With DFT-r2SCAN, we obtain for Ba2MgRuO6 [Fm-3m] a Js of 0.18 T and a spin polarization at the Fermi level of 100 %.
With DFT-r2SCAN, we obtain for MnGa2Al6 [P-62m] a Js of 0.22 T and a spin polarization at the Fermi level of 0.0 %.
With DFT-r2SCAN, we obtain for Cr2Ni3Rh3 [Pmmm] a Js of 0.24 T and a spin polarization at the Fermi level of 71 %.
Calculations on ZnNiTiO(PO4)2 [Pnma] with r2SCAN+U yield a Js of 0.14 T.